{"formula": "Si DB with three Si nearest neighbours near the interface of Si(001)/SiO₂/HfO₂", "case": "0.6 Å into the Si from interface 4, the lower (001) face of Si against SiO2, total charge 0, reaction: Si• + NH3 → Si-NH2 + H", "xc": "RPBE", "remark": "one path at one site in one model; the released atom ends up bonded, not free; the bonds that change differ from those named; not checked against measurements", "forward activation energy [eV]": 1.37}
{"formula": "Ga DB backed by three N atoms near the interface of SiO₂ with the polar faces of GaN", "case": "0.7 Å into the GaN from interface 1, the Ga face, (0001), of GaN against SiO2, total charge 0, reaction: Ga• + H2O → Ga-OH + H", "xc": "r²SCAN+rVV10", "remark": "one path at one site in one model; the released atom ends up bonded, not free; may include a change elsewhere in the stack; not checked against measurements", "forward activation energy [eV]": 1.55}
{"formula": "missing O atom near the interface of amorphous SiO₂ with amorphous InGaZnO₄", "case": "0.3 Å into the amorphous SiO2 from interface 1, total charge 0, reaction: the O vacancy + H2 → 2 H on its cations", "xc": "HSE06", "remark": "one path at one site in one model; may include a change elsewhere in the stack; not checked against measurements", "forward activation energy [eV]": 1.23, "activation energy of the reverse reaction [eV]": 2.28, "energy of reaction (final minus initial state) [eV]": -1.05}
{"formula": "SiO₂ on a Si(001) substrate (model #2)", "case": "Si dangling bond (backed by three Si, a model of the Pb1 centre) near the interface, 1.1 Å into the Si from interface 2, total charge 0, reaction: Si• + H2 → Si-H + H", "xc": "HISS", "remark": "one path at one site in one model; the released atom ends up bonded, not free; the same calculation in HSE06 missed its lab check", "forward activation energy [eV]": 1.21, "activation energy of the reverse reaction [eV]": 0.80, "energy of reaction (final minus initial state) [eV]": 0.41}
{"formula": "•Si≡C3 defect near the Al₂O₃/4H-SiC(0001) interface", "case": "0.8 Å into the 4H-SiC from interface 1, the Si face, (0001), of 4H-SiC against Al2O3, total charge 0, reaction: Si• + H2 → Si-H + H", "xc": "r²SCAN+rVV10", "remark": "one path at one site in one model; the same calculation in HSE06 missed its lab check", "forward activation energy [eV]": 0.51, "activation energy of the reverse reaction [eV]": 0.08, "energy of reaction (final minus initial state) [eV]": 0.43}
{"formula": "a regular Si-O bond near the interface of orthorhombic Hf0.5Zr0.5O2(100) on amorphous SiO2", "case": "0.6 Å into the amorphous SiO2 from interface 1, total charge 0, reaction: among the atoms of Si-O + H2O, a step that breaks Hf-O, Hf-O and O-H and forms Hf-O and O-H", "xc": "r²SCAN", "remark": "one path at one site in one model; a more direct path may be much lower; not checked against measurements", "forward activation energy [eV]": 1.84, "activation energy of the reverse reaction [eV]": 0.35}
{"formula": "a Si dangling bond (backed by two N and one O) near the interface of Si4O5N2 on Si(001)", "case": "4.1 Å into the amorphous Si4O5N2 from interface 1, total charge 0, reaction: Si-F + H2O → Si-OH + HF", "xc": "r²SCAN", "remark": "one path at one site in one model; an end point may not be fully relaxed; not checked against measurements", "forward activation energy [eV]": 1.73}
{"formula": "an O vacancy near the interface of amorphous Al2O3 on amorphous SiO2", "case": "1.2 Å into the amorphous Al2O3 from interface 1, total charge 0, reaction: the O vacancy + H2 → 2 H on its cations", "xc": "r²SCAN+rVV10", "remark": "one path at one site in one model; not checked against measurements", "forward activation energy [eV]": 0.25, "activation energy of the reverse reaction [eV]": 2.68, "energy of reaction (final minus initial state) [eV]": -2.44}